Simulation summary

With r2SCAN+rVV10, we obtain for K$_5$Te$_3$ [I4/m] (remark: or more) an electron effective mass in the heaviest direction of 50 m_e. With DFT (r2SCAN), we obtain for Pd3CuAl6 [P-3m1] a solar-weighted absorptance of a planar surface of 25 %, a negative of the ratio of the real to the imaginary part of the permittivity at 633 nm of 3.49, a reflectance R at λ = 633 nm of 86 % and a visible light transmittance of a film 10 nm thick of 63 %.